Computed values

1. hydroxylated monoclinic HfO2(-111), with 2.3 terminal OH and 2.3 bridging OH per nm², N atom (bonded to 2 H and C, and to Hf of the surface) of intact adsorbed (3-aminopropyl)triethoxysilane, coverage 0.76 per nm²: PBEsol ΔSCF on r2SCAN+rVV10 geometries (remark: not checked against measurements; partly dissociated, with a bond stretched by over 18%; a bond of the surface opens) core-level N 1s binding-energy shift (relative to N bonded to 2 H and C in gaseous APTES) 0.33 eV
2. β-Si3N4(0001) with 6.0 OH and 6.0 NH per nm², N atom (in C8H25HfN4; bonded to 2 C and Hf; one of 3 alike) of reacted Hf(NMe2)4 (turned into C8H25HfN4 (with H from the slab, on O)), coverage 0.67 per nm²: PBEsol ΔSCF on r2SCAN+rVV10 geometries (remark: not checked against measurements; the surface is metastable, as it has a lower form; other products may be lower) shift of the nitrogen 1s binding energy from that of nitrogen bonded to 2 C and one Hf in tetrakis(dimethylamino)hafnium vapour -0.13 eV
3. SiO2 (amorphous, 4.1 surface OH per nm²), N atom (in C8H18MoN2; bonded to C and Mo; one of 2 alike) of the adsorbed product of the step O-H* + O-Mo(NtBu)2(NMe2)* → (O)2Mo(NtBu)2* + HNMe2 (earlier: Mo(NtBu)2(NMe2)2 binds at O-H and loses NMe2 as HNMe2), coverage 0.69 per nm²: HSE06 ΔSCF on r2SCAN+rVV10 geometries (remark: not checked against measurements; one small patch, and a learned potential made the glass; the surface is metastable, as it has a lower form; the product may have lower forms) core-level N 1s binding-energy shift (relative to N bonded to C and Mo in gaseous Mo(NtBu)2(NMe2)2) 1.14 eV
4. aluminum nitride (AlN), carbon replacing aluminum, charge -1, atom: N with 1 C at 1.59 Å and 3 Al at 1.91 to 1.93 Å, 1.6 Å from the defect: HSE06 ΔSCF on r2SCAN geometries (remark: such values missed their lab check) N 1s BE shift vs. pristine crystal 0.13 eV
5. Ru(0001), with a full layer of H in fcc hollows, N atom (in C8H25N4Ti, which has no bond to the surface; bonded to H, 2 C and Ti) of reacted Ti(NMe2)4 (turned into C8H25N4Ti (with H from the slab, with no bond to the surface)), coverage 0.99 per nm²: r2SCAN ΔSCF on r2SCAN+rVV10 geometries (remark: not checked against measurements; other products may be lower; the hole is probably overscreened in this small cell; a charge-transfer final state, so the main line may lie higher) N 1s BE shift vs. N bonded to 2 C and Ti in Ti(NMe2)4(g) (adsorbate-free surface WF added) 3.02 eV, final-state (screening) part of the N 1s shift (relative to N bonded to 2 C and Ti in gaseous Ti(NMe2)4, after adding the adsorbate-free surface's work function) -1.19 eV